Simulation summary

[r²SCAN+D3(BJ)] Sb2SeTe2 (No. 160), uniaxial strain ε = -1% along [11-20]: lattice parameter a = 4.193 Å, unit-cell parameter c = 30.26 Å, ρ_calc = 6.289 g/cc, mean nearest-neighbour distance = 2.939 Å, smallest first-neighbour distance of antimony = 2.813 Å, maximum distance from Sb to its first-shell neighbors = 3.172 Å
[PBE+D3(BJ)] Zn2NCl (No. 156): lattice parameter a = 3.444 Å, unit-cell parameter c = 6.467 Å, ρ_calc = 4.506 g/cc, mean nearest-neighbour distance = 2.055 Å, smallest first-neighbour distance of chlorine = 2.444 Å, maximum distance from Cl to its first-shell neighbors = 2.444 Å